DFT results

With GLLB-SC, we obtain for chalcopyrite ZnSiP2 (I-42d) (-0.8% biaxial strain in the (110) plane) a harmonic mean of the directional hole effective masses of 0.322 m0. As measured, unstrained ZnSiP2 (I-42d) has a hole mass of 0.4 m_e.